monoclinic HfO₂ in No. 14, Si substitutional on Hf neighboring a Sn substitutional on Hf, charge -1, spin 1/2, about C1 symmetry, nucleus: O with 1 Si at 1.67 Å and 2 Hf at 2.35 to 2.45 Å, 2.86 Å from the atom with the most spin by DFT-HSE06 (remark: this charge is never the stable one) => a_iso(¹⁷O) -52.9 MHz, anisotropic part b of the ¹⁷O hyperfine interaction (A∥ = a_iso + 2b) -4.55 MHz, ¹⁷O quadrupole coupling constant -5.42 MHz, EFG asymmetry (Vxx − Vyy)/Vzz 0.25, net unpaired spin inside the atomic Voronoi polyhedron 0.050 electrons, s contribution to the site's PAW-sphere spin magnetisation 0.006 electrons